monoclinic Nb2Te3 (C2/m), N_i defect by r2SCAN+rVV10 -> E_bind (single N interstitial) -0.53 eV, V(host + one N atom) − V(host) 10.2 Å³, Δμ_tot of the cell upon incorporation of a single N atom 0.00 μB
ScNbNi6 (P63/mmc), interstitial N by r2SCAN -> E_bind (single N interstitial) -0.36 eV, V(host + one N atom) − V(host) 9.5 Å³, Δμ_tot of the cell upon incorporation of a single N atom 0.00 μB